{"formula": "diamond-cubic Ge", "case": "substitutional yttrium atom, at the measured lattice, charge 0, spin 1/2, about C3v symmetry, nucleus: Ge with 4 Ge at 2.45 to 2.48 Å, 4.35 Å from the atom with the most spin, mean of 3 alike", "xc": "r2SCAN on HSE06 geometries", "remark": "this charge is never the stable one; probably depends on the cell's size; sensitive to the k-mesh; the isotropic part lacks core polarization", "isotropic ⁷³Ge hyperfine constant [MHz]": -6.59, "uniaxial part (A∥ − A_iso)/2 of the Ge-73 hyperfine tensor [MHz]": -1.57}
{"formula": "alpha-quartz GeO2", "sg": "P3_121, No. 152", "case": "hydrogen interstitial paired with aluminum on the germanium site, charge +1, spin 1/2, about C1 symmetry, nucleus: Ge with 4 O at 1.73 to 1.75 Å, 4.02 Å from the atom with the most spin", "xc": "r2SCAN on HSE06 geometries", "remark": "HSE06, which gave the structure, may spread the hole too far; the isotropic part lacks core polarization", "isotropic ⁷³Ge hyperfine constant [MHz]": 5.92, "uniaxial part (A∥ − A_iso)/2 of the Ge-73 hyperfine tensor [MHz]": -0.12}